Simulation summary

Q: What does HSE06 give for LiCa2AsO (#123)?
A: The atomic volume is 17.9 Å³/atom.

Task: estimate the WC result for K2HfH6 (potassium hafnium hydride) (#189) (+1% isotropic strain within the (0001) plane).
Answer: computed band gap Eg 3.73 eV